Computed values

## rutile TiO2 (P42/mnm), vacancy of O, charge +1, spin 1/2, about Cs symmetry, nucleus: Ti with 6 O at 1.99 to 2.05 Å, with the most spin
DD-PBE0 on HSE06 geometries results
remark: hardly checked against measurements for such a metal; the defect's images may have set the spin's place; much of the isotropic part may be the PAW potential's error; its structure isn't quite that of the measured centre; the orbital term is left out, and may be large
isotropic HFCC of titanium-47: 22.4 MHz